Calculated properties

r²SCAN on HSE06 geometries gives Mg on Si's site next to P on Si's site in 4H-SiC (space group P63mc) (4H polytype, charge +1, spin 1, on the quasi-cubic site of Si and the quasi-cubic site of Si, about C1 symmetry, nucleus: C with 4 Si at 1.88 to 1.90 Å, 2.88 Å from the atom with the most spin) a spin-up minus spin-down electron count in the atom's Voronoi cell of 0.078 electrons. PBEsol ΔSCF on r²SCAN+rVV10 geometries gives a surface Hf atom (bonded to 6 O, and to S of the adsorbate; 1.6 Å below the adsorbate-free surface's top heavy atom) beside reacted COS (turned into CHO2S (with OH from the slab, on Hf)) on monoclinic HfO₂(1̄11) hydroxylated to 2.3 bridged and 2.3 terminal OH groups/nm² (surface coverage 0.76 nm⁻²) (remark: its lab check passed, but had no case like this; its calibration, in a metal, may not carry over; other products may be lower; less sure for a transition metal in a compound) a Hf 4f7/2 core ionization energy (relative to the vacuum level of the surface with no adsorbate, calibrated using one experimental peak) of 21.13 eV. HSE06 + one-dimensional multiphonon theory predicts that S on N's site in wurtzite AlN (space group P63mc) (net spin 0 μB at charge +1 and 1 μB at charge 0) (remark: from an extrapolated curve; other routes probably dominate; such values missed their lab check badly, and real capture can be far faster) has an electron capture cross section by direct multiphonon emission at 300 K for the defect in charge state +1 of 3.3e-15 cm², an electron capture cross section by direct multiphonon emission at 150 K for the defect in charge state +1 of 9.6e-16 cm², an electron capture cross section by direct multiphonon emission at 450 K for the defect in charge state +1 of 8.5e-15 cm², an electron capture coefficient C_n at 300 K by direct multiphonon capture, initial charge state +1 of 7.1e-08 cm³/s and an apparent activation energy for thermally activated electron capture, from σ_n(T) near 300 K, capture at charge +1 of 0.06 eV. PBEsol ΔSCF on r²SCAN+rVV10 geometries predicts that a C atom (in C8H13Pt; bonded to 3 H and Pt, and to 2 Ta of the surface) of reacted Pt(MeCp)Me3 (split into C8H13Pt (on Ta) and CH3 (on Ta)) on bare Ta(110) (coverage 0.81 per nm²) (remark: its lab check passed, but had no case like this; other products may be lower) has a C 1s binding energy (referenced to the Fermi level, calibrated to one measured line) of 284.14 eV. r²SCAN+rVV10 gives the reaction O-H* + O-Ta(NtBu)(NMe2)2* → (O)2Ta(NtBu)(NMe2)* + HNMe2 (later ligand exchange; following O-H* + Ta(NtBu)(NMe2)3 → O-Ta(NtBu)(NMe2)2* + HNMe2; the grafted Ta is bonded to one O of the surface) on amorphous SiO2 with 4.1 OH per nm² (1.45 nm² cell) (remark: not checked against measurements; one patch of a glass that a learned potential made) an energy of reaction to the separated products at the best site found of 0.29 eV. r2SCAN gives polar o-ZrO₂ with 6.25% of the cations replaced by La and 1.56% of the O sites left vacant as compensation (film constrained in plane to the (001) net of the polar phase, biaxially strained by 0%, own lowest-energy orientation, alloy modeled by one Zr₃₀La₂O₆₃ SQS) (remark: not checked against measurements) a relative energy with respect to the ferroelectric Pca2_1 film of 0.0 meV per formula unit. harmonic transition-state theory on rev-vdW-DF2 predicts that the reaction MoH2Cp2* → MoH2(Cp)* + (Cp)* on Mo(321) precovered with 10.8 H per nm² (1.67 nm² cell) (remark: this method missed its lab check on clean surfaces' barriers; an adsorbate's ring lies on the surface, and has nearly left its metal; may be too fast, as any rise to the separated fragments isn't counted) has a base-10 logarithm of the forward reaction rate constant in s⁻¹ at 200 °C of 12.4, a base-10 logarithm of the forward reaction rate constant in s⁻¹ at 300 °C of 12.4 and a base-10 logarithm of the forward reaction rate constant in s⁻¹ at 400 °C of 12.5. PBEsol gives SrZrO₃ in the perovskite structure with 1 Na and 1 F substituting for Sr and O, respectively, per 8 f.u. (cell relaxed to zero stress, most favorable configuration found, in space group Pm) (remark: not checked against measurements; its force constants are noisier than usual) an ω_min of the optical phonons at Γ (40-atom cell, nonanalytic term excluded) of 69 cm⁻¹ and a frequency of the highest zone-center optical mode (40 atoms per cell, no LO/TO splitting) of 784 cm⁻¹. rev-vdW-DF2 predicts that one gold atom adsorbed on a 1T-phase SnS₂ monolayer (adsorbed without reacting with the surface) (remark: the same calculation in r2SCAN+rVV10 missed its lab check; rests on an intact structure that is metastable against reacting with the surface) has an energy released on adsorbing a free atom from vacuum (positive if exothermic) of 1.59 eV. RPBE//rev-vdW-DF2 predicts that AlH(CH₃)₂Cl* → AlH(CH₃)Cl* + CH₃* on Al/Ru-terminated RuAl(110) (remark: only an estimate, as no saddle converged; further bonds break past the saddle) has an intrinsic activation energy of the surface step, from the adsorbed reactant of 0.08 eV. LAK on r²SCAN geometries gives an O atom (bonded to 1 Ga and 2 Zn; 2.88 Å from the defect) at an O vacancy holding two H (charge 0; as two H on metals; the missing O was bonded to 4 Zn; nearest metals Zn at 1.6 Å, Zn at 2.1 Å, Zn at 2.1 Å, Zn at 2.7 Å and Zn at 3.5 Å) in amorphous Ga-Zn-O with Ga:Zn = 1:5 (remark: such values missed their lab check; a learned potential made the glass; includes a lasting rearrangement of the glass) a nuclear quadrupole coupling constant C_Q of ¹⁷O of 4.50 MHz. RPBE on r²SCAN geometries gives vacancy-mediated migration of Hf in MoP (molybdenum phosphide) (space group P6̄m2, no. 187) (Mo-substitutional, in a pair with V_Mo, rich limits at Δμ_i = 0 or zero vacancy formation energy, whichever is reached first, without other compounds) (remark: the same calculation in r2SCAN missed its lab check; a structure wasn't relaxed in its final electronic state; a saddle isn't fully relaxed; diffusion in real samples may be far faster) a diffusion activation energy at the equilibrium vacancy concentration under Mo-rich conditions of 5.88 eV and a diffusion activation energy at the equilibrium vacancy concentration under P-rich conditions of 4.63 eV. transition-state theory with Eckart tunneling on PW6B95-D3(BJ)//ωB97X-D3(BJ) gives the gas-phase ligand-exchange reaction RhCl₃ + SiH₃N(CH₃)₂ → Rh(N(CH₃)₂)Cl₂ + SiH₃Cl (remark: not checked against measurements; in ωB97M-V at 300 °C it's limited by collisions, so only an upper bound; a ground state's spin is unsure; part of the path wasn't followed, so the barrier may be higher; needs a change of spin, so may be far slower; overstated, as the saddle lies below the reactants) a log₁₀ k_∞ at 100 °C (singlet PES, k_∞ in cm³ molec⁻¹ s⁻¹) of -9.5, a log₁₀ k_∞ at 200 °C (singlet PES, k_∞ in cm³ molec⁻¹ s⁻¹) of -9.5, a log₁₀ k_∞ at 300 °C (singlet PES, k_∞ in cm³ molec⁻¹ s⁻¹) of -9.4 and a log₁₀ k_∞ at 400 °C (singlet PES, k_∞ in cm³ molec⁻¹ s⁻¹) of -9.4. harmonic transition-state theory on r²SCAN+rVV10//rev-vdW-DF2 predicts that the reaction Ir(EtCp)(chd)* + O* → Ir(cyclo[C(CH2CH2)CHCHCHCH])(chd)* + OH* on Ir(100) (chd: 1,3-cyclohexadiene) (remark: the same calculation in rev-vdW-DF2 missed its lab check on barriers; an adsorbate's ring lies on the surface, and has nearly left its metal) has a log₁₀(k_−1/s⁻¹), reverse step, per site with θ = 1 for each reacting adsorbate, T = 300 °C of -33.5. r²SCAN-D4/SMD//B3LYP-D4 gives the aqueous reaction CH3C(O)OOH + H16GeO2Si9 (SMILES [OH][Ge]1([OH])[SiH]2[SiH2][SiH]3[SiH2][SiH]([SiH2]2)[SiH2][SiH]1[SiH2]3) → CH3COOH + H16GeO3Si9 (SMILES [OH][Ge]1([OH])[O][SiH]2[SiH2][SiH]3[SiH2][SiH]([SiH2]2)[SiH2][SiH]1[SiH2]3) (pure water as a continuum only, non-dissociated solutes at 1 mol/L) (remark: checked against only a few measurements) a free-energy change ΔG from reactants to products at 25 °C of -418.3 kJ mol⁻¹. HSE06 (partly with r²SCAN force constants) + T-matrix and Boltzmann transport predicts that a K atom occupying an In lattice site in ZnInGaO₄ (zinc indium gallium oxide) (space group R3m, no. 160) (modeled as ordered, net charge -2 per defect, ignoring phonon scattering by free carriers, mean over all directions) (remark: the same calculation in r2SCAN missed its lab check on dopants that give free carriers; the defect's scattering is probably a little low; the real, disordered material conducts heat much less well) has a defect density required to reduce the lattice thermal conductivity by 10% at 300 K of 7.2e+19 cm^-3. r2SCAN gives a Zn atom (bonded to 4 O; 3.31 Å from the defect) at an O vacancy holding two H (charge 0; as two H on metals; the missing O was bonded to 4 Zn; nearest metals Zn at 1.9 Å, Zn at 1.9 Å, Zn at 1.9 Å, Zn at 2.2 Å and Ga at 3.5 Å) in a-In–Ga–Zn–O with cation ratio In:Ga:Zn = 5:1:6 (remark: not checked against measurements; a learned potential made the glass; with the core hole its sign may differ) an initial-state Zn 1s core-level shift (CLS) from the mean Zn binding energy in the defect-free film of 0.00 eV and a ΔE_B(Zn 1s, initial state) with respect to the same site in the defect-free cell of -0.19 eV. binary-encounter-Bethe (BEB) theory on G0W0 levels//ωB97X-D3(BJ) predicts that gaseous AgMe (name: methylsilver) (remark: not checked against measurements) has a ⟨σ_ion v⟩ for Maxwellian electrons at kT_e = 2 eV of 4.6e-16 m³/s, a ⟨σ_ion v⟩ for Maxwellian electrons at kT_e = 3 eV of 3e-15 m³/s, a ⟨σ_ion v⟩ for Maxwellian electrons at kT_e = 5 eV of 1.6e-14 m³/s and a ⟨σ_ion v⟩ for Maxwellian electrons at kT_e = 10 eV of 7.5e-14 m³/s. rev-vdW-DF2 gives a parallel bilayer of GaSe-type AlSe sliding from AbbA BccB to AbbA CaaC stacking (sites lettered from the bottom, anions in capitals) (remark: not checked against measurements; sensitive to the choice of valence shells) a shear domain wall energy (Frenkel-Kontorova model) of 0.636 eV/nm, a tensile DW energy (FK model) of 1.030 eV/nm and a Frenkel–Kontorova width of a tensile-type domain wall of 7.06 nm. B2GP-PLYP-D3(BJ)//ωB97X-D3(BJ) predicts that the gas-phase ion-pair formation e⁻ + CoFCl(tmeda) → CoFCl⁻ + tmeda⁺ + e⁻ (tmeda: tetramethylethylenediamine) (remark: not checked against measurements; spin-contaminated) has a 0 K thermochemical limit for the reaction of 7.24 eV. PBEsol on HSE06 geometries gives Cd on Si's site in beta-Si3N4 (space group P63/m) (charge -1, spin 1/2, about Cs symmetry, nucleus: Si with 4 N at 1.72 to 1.73 Å, 1.73 Å from the atom with the most spin, the lower in isotropic coupling's size of 2 such) a spin-up minus spin-down electron count in the atom's Voronoi cell of 0.009 electrons. r²SCAN+rVV10 predicts that charge-compensated Ga-doped tetragonal ZrO₂ (P42/nmc) with Ga on 12.5% of cation sites and vacancies on 3.12% of O sites (film constrained in plane to the (111) net of the polar phase, biaxially strained by -2%, own lowest-energy orientation, alloy modeled by one Zr₂₈Ga₄O₆₂ SQS) (remark: this method missed its lab check; the monoclinic phase is strongly distorted; the tetragonal cell is distorted, and is tetragonal only on average) has an energy relative to the monoclinic film of -62.4 meV per formula unit. LAK with a full core hole on r²SCAN geometries predicts that an O atom (neighbours Ga at 1.85 Å (which has 4 O), Ga at 1.94 Å (5 O), Ga at 2.01 Å (5 O)) in amorphous Ga-Zn-O with Ga:Zn = 1:1 (quenched structure 2, no defects, broadening of 1 eV, energy axis shifted so the ZnO peak matches experiment) (remark: not checked against measurements; a learned potential made the glass) has an O K-edge XANES peak height (absolute cross section, peak 1 of 4) of 1.23 Mb, an O K-edge XAS peak cross-section (peak 2 of 4) of 0.76 Mb, an oxygen K-edge X-ray absorption cross section at peak 3 of 4 of 0.64 Mb and an absolute height of the 4th of 4 oxygen K-edge XAS peaks of 0.64 Mb. r²SCAN molecular dynamics predicts that the recoil ejection of Al2Cl5 from the surface of hydroxylated α-Al2O3(0001), with 15.3 bridging OH per nm², then modified (OH replaced by Cl: 15.3 per nm²) (Al₂Cl₅ launched as a whole along the outward normal, its Al having 2 bonds to surface Cl and lying 1.71 Å below the outermost atom, 1.37 nm² surface cell, T = 0 K) (remark: not checked against measurements) has an estimated residual outward kinetic energy of Al₃Cl₉ after escape, for a recoil energy of 3.395 eV of 0.16 eV.